DFT results

Compound	Space group	System	Theory	Result
orthorhombic chromium(II) chloride (CrCl2)	Pnn2	biaxial ε_∥ = -2.4%, (001) plane	DFT (PBEsol)	maximum first-shell bond length around chlorine 2.369 Å; relative change in the (001) interplanar spacing 1.039 %
In4P3Cl3	P-1	+1% biaxial strain in the (001) plane	PBE+D3(BJ)	maximum first-shell bond length around chlorine 2.880 Å; relative change in the (001) interplanar spacing -0.581 %
Zr2Br5Cl3	P1	-1.2% biaxial strain in the (010) plane	PBE+D3(BJ)	maximum first-shell bond length around chlorine 2.677 Å; relative change in the (010) interplanar spacing 0.491 %
Cs4ClBr3	Cmmm	-0.5% biaxial strain in the (001) plane	DFT (PBE)	maximum first-shell bond length around chlorine 3.703 Å; relative change in the (001) interplanar spacing 0.186 %
demicheleite-(Cl) (bismuth sulfochloride)	-	biaxial ε_∥ = -1%, (001) plane	r2SCAN+D3(BJ)	maximum first-shell bond length around chlorine 2.912 Å; relative change in the (001) interplanar spacing 1.707 %
orthorhombic ClKO3	Pnma	-	r2SCAN meta-GGA	maximum first-shell bond length around chlorine 1.490 Å
orthorhombic AgAsClIn	I2_12_12_1	-	DFT (PBEsol)	maximum first-shell bond length around chlorine 2.815 Å
orthorhombic AsClGa2	Pmn2_1	biaxial ε_∥ = +1%, (001) plane	DFT (PBEsol)	maximum first-shell bond length around chlorine 2.576 Å; relative change in the (001) interplanar spacing -0.955 %
monoclinic Cl6Mg2Zn	C2/m	biaxial ε_∥ = -1%, (001) plane	PBE+D3(BJ)	maximum first-shell bond length around chlorine 2.487 Å; relative change in the (001) interplanar spacing 0.630 %
orthorhombic Cl2N2NiZn	Amm2	-	rev-vdW-DF2	maximum first-shell bond length around chlorine 2.309 Å
PbSiCl6	C2	+1.2% uniaxial strain along [100]	PBE+D3(BJ)	maximum first-shell bond length around chlorine 2.253 Å; mean strain normal to the load axis -0.375 %
monoclinic Cl3In4N3	Cm	biaxial ε_∥ = -1%, (001) plane	DFT (PBEsol)	maximum first-shell bond length around chlorine 2.820 Å; relative change in the (001) interplanar spacing 1.410 %